Simulation summary

1. Sn₂Ba₃O₇ in Cmmm, Cl_O (site 4 of 4), sublattice concentration 1/14: DFT (LDA) (remark: doubtful: it includes the strain energy of another functional's geometry) energy of substitution 1.32 eV
2. InGa3N2Sb2 in C2, Cd substituting for In, 1 in 4: r2SCAN+rVV10+SOC (remark: doubtful: it includes the strain energy of another functional's geometry) energy of substitution 0.64 eV
3. HgCd₅S₃Se₃ in P3m1, Mn_Cd (site 1 of 5), sublattice concentration 1/15: DFT-r2SCAN energy of substitution -0.46 eV
4. MoTaSSe₃ in P3m1, As_S (next to 3 Mo), sublattice concentration 1/6: MS-PBEl (remark: doubtful: it includes the strain energy of another functional's geometry) energy of substitution 1.56 eV
5. ilmenite-type zinc metasilicate in R-3, Na_Zn, sublattice concentration 1/8: PET-OMat-S (machine-learned potential) energy of substitution 0.18 eV
6. Sn₃Ge₂Se₁₀ in P-3m1, Ga_Sn (site 2 of 2), sublattice concentration 1/9: DFT (LDA) (remark: doubtful: it includes the strain energy of another functional's geometry) energy of substitution 0.13 eV
7. Al₁₁NbTi₄ in P4mm, Zr_Nb, sublattice concentration 1/4: DFT-HSE06 (remark: doubtful: it includes the strain energy of another functional's geometry) energy of substitution 0.17 eV
8. In3Al2P3Sb2 in Cm, Ge substituting for P (site 3 of 3), 1 in 9: PET-OMAD-S+D3(BJ) (machine-learned potential) energy of substitution 1.22 eV
9. NiAs-type titanium monosulfide, B_S, sublattice concentration 1/18: PET-MAD-S 1.6 (machine-learned potential) energy of substitution 2.52 eV
10. LiNbO3-type zinc metagermanate, Rh_Zn, sublattice concentration 1/8: MACE-MPA-0 (machine-learned potential) energy of substitution 2.51 eV
11. Cs2AgBiCl6 double perovskite in Fm-3m, Pb substituting for Ag, 1 in 4: DFT-r2SCAN (remark: doubtful) energy of substitution 0.68 eV
12. Al₄Ru₅Ta in P4/mmm, Mn_Ru (next to 4 Al, 6 Ru and 4 Ta), sublattice concentration 1/20: r2SCAN+rVV10 energy of substitution 1.29 eV
13. Zn₂Hg₃BeTe₆ in Cm, Cl_Te (next to 1 Hg and 3 Zn), sublattice concentration 1/18: r2SCAN+SOC (remark: doubtful: it includes the strain energy of another functional's geometry) energy of substitution 0.16 eV
14. Cu2InGaTe4 in I-42m, Al substituting for In, 1 in 4: SCAN (remark: doubtful: it includes the strain energy of another functional's geometry) energy of substitution -0.21 eV
15. In₂NiPd₉ in P4/mmm, Fe_Pd (site 3 of 4), sublattice concentration 1/18: DFT-PBEsol energy of substitution 0.83 eV
16. TaFeAs in Pnma, Mo substituting for Ta, 1 in 8: r2SCAN+SOC (remark: doubtful: it includes the strain energy of another functional's geometry) energy of substitution 0.89 eV
17. Sn₂SrTe₃ in Pmc2₁, Ge_Sn (6-fold site), sublattice concentration 1/8: DFT-HSE06 (remark: doubtful: it includes the strain energy of another functional's geometry) energy of substitution 0.47 eV
18. barium yttrium oxide (BaY₂O₄) in Cmcm, Sc_Ba, sublattice concentration 1/4: DFT-PBEsol energy of substitution 0.83 eV
19. chalcopyrite ZnSnAs2 in I-42d, Se substituting for Zn, 1 in 10: AM05 (remark: doubtful: it includes the strain energy of another functional's geometry) energy of substitution 1.97 eV
20. Th3P4-type Th₃As₄, Y_Th, sublattice concentration 1/12: SevenNet-0 (machine-learned potential) energy of substitution 0.12 eV
21. BiTeSe₄ in P-1, Pb_Bi, sublattice concentration 1/6: r2SCAN+D3(BJ) energy of substitution 0.10 eV
22. Cs4SSe in R-3m, N substituting for S, 1 in 4: DFT (LDA) (remark: doubtful: it includes the strain energy of another functional's geometry) energy of substitution 5.26 eV
23. RhNbZr₂ in P4/mmm, Pd_Rh, sublattice concentration 1/8: PET-OMat-S (machine-learned potential) energy of substitution 0.21 eV
24. PdAsS in P2₁3, P_S, sublattice concentration 1/8: DFT-HSE06 energy of substitution 0.12 eV